First-principles data

crystal; space group; case; theory; remark; isotropic ²⁹Si hyperfine coupling a [MHz]; axial ²⁹Si hyperfine coupling b (A∥ = a + 2b) [MHz]
4H-silicon carbide; No. 186; defect pair of Si-site Ga and C-site F, 4H polytype, charge +1, spin 1/2, on the hexagonal site of Si and the quasi-cubic site of C, about C1 symmetry, nucleus: Si with 4 C at 1.88 to 1.89 Å, 2.91 Å from the atom with the most spin; r2SCAN on HSE06 geometries; "this charge is never the stable one; the isotropic part lacks core polarization"; -33.7; -2.17